Computed values

B incorporated on the O sublattice in bixbyite indium oxide in Ia-3 (q = +5, off-site relaxation to a geometry resembling B_i + neighboring vacancy) was studied in r2SCAN + T-matrix (remark: not checked against measurements; the defect's scattering is probably a little low; a charged defect's resonance can depend on the cell's size), where its lowest resonant phonon-scattering frequency, sharp or broad, from the scattering phase shifts equals 2.2 THz.
Within r2SCAN, Be migration by the vacancy mechanism in TiAlN2 in I41/amd (an ordered alloy, on N's site, paired with a vacancy of N) (remark: not checked against measurements; activation energies built on it missed their lab check) is found to have an energy barrier for migration parallel to [010] of 2.40 eV, an upper bound on the migration barrier for three-dimensional diffusion of 2.46 eV and an energy of the highest solute–vacancy exchange transition state above the lowest-energy solute–vacancy pair of 1.34 eV.
The band of the symmetric Si-H stretch of SiH2 bonded to two Ge (one mode per cell) at the reacting site before the step SiH2* → Si* + H2(g) (bridging the two atoms of one dimer (Ge and Ge)) on otherwise H-covered Si(001)-2×1 whose top layer is Ge (supercell cross-section 2.4 nm²) was studied in r2SCAN+rVV10, where its harmonic vibrational frequency equals 2197 cm^-1, its anharmonic wavenumber estimated from a Morse potential equals 2116 cm^-1 and its ω$_{harm}$ (D in place of H) equals 1570 cm^-1.
A surface Cu atom (bonded to H and O; 0.8 Å below the adsorbate-free surface's top heavy atom) beside reacted SiH3(NiPr2) (split into C6H16NSi (on Cu and O) and H (on Cu)) on clean (111)-oriented Cu$_{2}$O surface (at a coverage of 0.81/nm²) was studied in r2SCAN ΔSCF on r2SCAN+rVV10 geometries (remark: its lab check passed, but had no case like this; another termination may be more stable; the surface is metastable, as it has a lower form; includes a rearrangement of the slab; its calibration, in a metal, may not carry over; other products may be lower; less sure for a transition metal in a compound), where its Cu 2p3/2 BE (vs. E$_{vac}$ of the adsorbate-free surface, one-point calibration to experiment) equals 937.90 eV.